Simulation summary

1. Hf substituting for one Al atom at a depth of 1.1 Å in Al-terminated Al$_3$Ti(110): r2SCAN+rVV10 on rescaled rev-vdW-DF2 geometries (remark: the same calculation in rev-vdW-DF2 missed its lab check on pure metals) substitutional formation energy E$_{form}$ (Hf supplied by solid hafnium, Al removed to solid aluminum) 0.57 eV, E$_{seg}$ (vs. equivalent site 4.0 Å deep, negative when this site is preferred) 0.01 eV
2. the Σ17 (410)[001] symmetric tilt grain boundary in fluorite CoSi2: LAK + Landauer transport (remark: the same calculation in r2SCAN missed its lab check on pure metals' clean boundaries; a lower structure may exist) area-specific resistance 1.82 fΩ m², 1 − T̄ (T̄ = mean electron transmission probability) 58.9 %, areal Landauer conductance 0.3226 ×10¹⁵ S/m²
3. single Ru atom adsorbed on clean TiN(100): r2SCAN+rVV10 nearest N neighbor distance in the transition-state geometry of the most favorable hop 2.19 Å, transition-state height above the clean surface's topmost atom, for the lowest-barrier hop 1.57 Å, Bader charge at the transition state of the lowest-barrier hop -0.15 e, absolute Hirshfeld spin moment of the adatom at the saddle point of the easiest hop 0.52 μB
4. AlCl3 adsorbed on bare amorphous InGaZnO4, coverage 0.86 per nm², intact: HSE06-D3//r2SCAN+rVV10 (remark: not checked against measurements; one small patch, and a learned potential made the glass) E(adsorbate/surface) − E(surface) − ½E(Al$_2$Cl$_6$) -3.27 eV
5. otherwise H-passivated Si(110) surface, reaction PH3(g) → PH2* + H* (dissociative adsorption) at two bonded surface atoms (bare Ge and bare Ge), 1.25 nm² simulation cell: r2SCAN+rVV10 ΔE$_{ZPE}$ of the intrinsic activation barrier (adsorbed state → TS) -0.10 eV, zero-point energy correction to the transition-state energy relative to the separated reactants -0.01 eV, ZPE contribution to the adsorption energy of the precursor state before reaction 0.09 eV, zero-point vibrational contribution to the energy of reaction, with the separated reactants as the zero of energy and the product as the final state 0.06 eV
6. Al(CH$_2$CHCH$_2$)(C$_2$H$_5$)$_2$ on the mixed aluminum/cobalt-terminated CoAl (110) surface: RPBE//rev-vdW-DF2 (remark: the same calculation in rev-vdW-DF2 missed its lab check; a bond is so stretched that an adsorbate may be little more than its pieces) adsorption energy (negative values indicate binding) -1.21 eV, reaction energy of formation from solid aluminum, gaseous CH$_4$ and gaseous H$_2$ 5.74 eV
7. bilayer WS$_2$ on monolayer MoS$_2$ with the stacking sequence AbA/BaB/AbA, stacking sequence read from the bottom up, capital letters denote anions, lattice-matched by strain: DFT (LDA) (remark: not checked against measurements) lattice parameter a 3.127 Å, electrostatic potential jump from the vacuum below to the vacuum above 40.7 mV, out-of-plane polarization P_2D (positive upward) 0.360 pC/m
8. EtSH adsorbed on bare hexagonal La2O3(0001), molecular adsorbate, areal density 0.83 nm⁻²: ωB97M-V//r2SCAN+rVV10 (remark: not checked against measurements; at best metastable, as a reacted form is lower in r2SCAN+rVV10) E$_{ads}$ (negative for stable adsorption) -0.62 eV
9. Si(100)-(2×1) slab fully H-capped at the dimers, one H per dimer atom, etch step (*Si)SiF3 + HCl(g) → *SiH + SiClF3(g) (HCl breaking the last Si-Si back bond; once the site has reacted with 2 HF), in-plane supercell area: 1.18 nm2: rev-vdW-DF2//r2SCAN+rVV10 (remark: not checked against measurements; other bonds change too; the product probably lies well above its usual form) ΔE (separated reactants → separated products) -0.02 eV
10. a free-standing (011) film of 8 cation layers cut from polar orthorhombic (Pca21) Hf0.5Zr0.5O2, polar axis c, Hf and Zr in alternate planes, with 1 × (O replaced by N on the positive face and O replaced by F on the negative face) per 37 Å² cell: r2SCAN+rVV10 (remark: not checked against measurements) separation of cation layers 7 and 8 (layer 1 at the face with positive polarization charge) 1.607 Å
11. Er-substituted anatase TiO$_2$ with 2 Er on the Ti sublattice and 1 vacancy on the O sublattice per 8 f.u., most stable configuration found, fully relaxed cell: r2SCAN+rVV10 (remark: this method missed its lab check; the anatase cell is probably only metastable; the anatase cell is partly reconstructed; these methods wrongly put other TiO2 phases below rutile) ΔE vs. rutile -63.7 meV per formula unit
12. the gas-phase reaction As(NMe2)3 → AsH(NMe2)2 + MeN=CH2: transition-state theory on ωB97M-V//PBE0-D3(BJ) (remark: not checked against measurements) log10 of the high-pressure-limit rate constant in s⁻¹ at 200 °C -22.7, log10 of the high-pressure-limit rate constant in s⁻¹ at 300 °C -16.3, log10 of the high-pressure-limit rate constant in s⁻¹ at 400 °C -11.8
13. reaction chain-C6* → CCCC* + C2* on Si-terminated PtSi(011) (axes b < a < c), chain-C6: a chain of bare carbon atoms: harmonic transition-state theory on r2SCAN+rVV10//rev-vdW-DF2 (remark: the same calculation in rev-vdW-DF2 missed its lab check on barriers) log10 of the forward rate constant in s⁻¹ at 200 °C -7.4, log10 of the forward rate constant in s⁻¹ at 300 °C -3.9, log10 of the forward rate constant in s⁻¹ at 400 °C -1.5, log10 of the reverse rate constant in s⁻¹ at 300 °C, per site at unit coverages 2.6
14. gaseous AlMe3(OH2), name: aquatrimethylaluminium: B2GP-PLYP-D3(BJ)//ωB97X-D3(BJ) (remark: not checked against measurements) vertical IE 9.10 eV, ionization energy (adiabatic) 7.98 eV
15. Ge–O bond scission by HCl in water for Ge(GeH$_3$)$_3$–OH (a cluster model of Ge), microsolvated by 3 additional H2O, c(preassociated etchant) = 1 mol/L, direct path without an adduct: PBE0-D3(BJ)/SMD//B3LYP-D4 (remark: this method missed its lab check) Gibbs free energy of the reactant complex relative to the separated reactants at 25 °C 2.9 kJ mol⁻¹, ΔG(25 °C) for separated reactants → TS (Ge–O cleavage with Ge–Cl formation and 2 H transfers) 28.6 kJ mol⁻¹, ΔG(separated reactants → product complex) at 25 °C -10.4 kJ mol⁻¹
16. a-HfO$_2$/a-InGaZnO$_4$ stack, O atom (bonded to 1 Zn at 1.96 Å and 2 Hf at 1.98 to 2.36 Å; 2.1 Å into the amorphous HfO2 from the interface) in a stack: r2SCAN ΔSCF on HSE06 geometries (remark: atoms' shifts narrowly missed their lab check; one small model of the interface; the band offset between the layers probably has the wrong sign) O 1s BE shift (reference: mean peak position inside the amorphous InGaZnO$_4$ film) -1.01 eV